Computed values

We ran SevenNet-0 (machine-learned potential) on Pb2YBiO6 (lead yttrium bismuth oxide) in P4/mmm (remark: without LO-TO splitting) and found that its ω_max(Γ) is 672 1/cm.

When intermetallic SrAu5 in P6/mmm is calculated with MACE-MPA-0 (machine-learned potential) (remark: without LO-TO splitting), the ω_max(Γ) is 154 1/cm.

When MgPbZn2Te4 (magnesium lead zinc telluride) in P-4m2 is calculated with MACE-MPA-0 (machine-learned potential) (remark: without LO-TO splitting), the ω_max(Γ) is 251 1/cm.

When ordered Mg0.5Hg0.5I2 in P-4m2 (+0.75% equibiaxial strain in (001)) is calculated with CHGNet 0.3.0+D3(BJ) (machine-learned potential) (remark: without LO-TO splitting), the ω_max(Γ) is 272 1/cm.